Computed values

DFT-PBEsol run on Br₃Ga in R-3c finished: density = 5.038 g/cm³, mean distance to the nearest neighbour = 2.555 Å, lattice constant a = 6.396 Å, lattice constant c = 17.27 Å, mean distance from the Br site to its 2 nearest neighbours = 2.555 Å [measured: Br3Ga (orthorhombic): density = 3.69 g/cm³ (298 K)]
PET-OMAD-S (machine-learned potential) run on aurostibite (AuSb₂), at a pressure of 4 GPa finished: bulk modulus = 102 GPa